Calculated properties

## NiAs-type ScTe
r2SCAN+rVV10 results
average Bader volume per Sc atom: 12.5 Å3
average Bader volume per Te atom: 38.1 Å3

## orthorhombic Hf₄AuGa₃ intermetallic (Pmm2)
r²SCAN results
interband ε2 at 0.5 eV: 55
interband ε2 at 0.75 eV: 46
interband ε2 at 1 eV: 33
interband ε2 at 1.25 eV: 24
interband ε2 at 1.5 eV: 18
interband ε2 at 2 eV: 14

## orthorhombic barium dysprosium selenide (BaDy₂Se₄) (Pnma)
r2SCAN+rVV10 results
conduction-band effective mass: 0.47 m_e

## AgPdAuO4 (Imma)
r²SCAN results
electric field gradient Vzz at Ag: 8.99 ×10²¹ V/m²
EFG asymmetry (Ag): 0.29